amorphous HfO2 with no terminating surface groups, reaction [C2H6N]* + Ru(EtCp)2 → EtCp* + [C2H6N]Ru(EtCp) (Ru(EtCp)2 = bis(ethylcyclopentadienyl)ruthenium) at a full inhibitor layer of (dimethylamino)trimethylsilane (bound by SiMe3(NMe2) → SiC3H9* + C2H6N*; 0.8 per nm²), 1.19 nm² cell
functional: rev-vdW-DF2//r2SCAN+rVV10
remark: not checked against measurements; an unconfirmed saddle; one patch of a glass that a learned potential made
apparent barrier (transition state vs. separated reactants): 2.73 eV
barrier height measured from the adsorbed state: 3.66 eV

bare TiN(100) slab, full inhibitor layer of benzaldehyde (bound by benzaldehyde → benzaldehyde*), 1.78 nm² cell, 2.2 molecules per nm²
functional: r2SCAN+rVV10
remark: this method missed its lab check on layers' densities and losses; some of the full layer's molecules are radicals
mean reaction energy, ΔE_rxn, per molecule: -2.14 eV

dried amorphous SiO2 surface exposing strained Si sites (free OH density 1.4 nm⁻²), tricarbonyl(trimethylenemethane)ruthenium adsorbed on a full inhibitor layer of (dimethylamino)trimethylsilane (bound by SiMe3(NMe2) → SiC3H9* + C2H6N*; 0.7 per nm²), 1.45 nm² cell, gas at 10 Pa
functional: transition-state theory on optB88-vdW//r2SCAN+rVV10
remark: not checked against measurements; one patch of a glass that a learned potential made; the slab has a lower form; with estimated vibrations
log10 of the equilibrium fractional coverage by the intact molecule at 250 °C, ignoring reactions: -5.4